Q: What does r2SCAN+rVV10 give for AuRb₄I₃ (No. 65)?
A: The shear modulus is 6 GPa and the E is 15 GPa.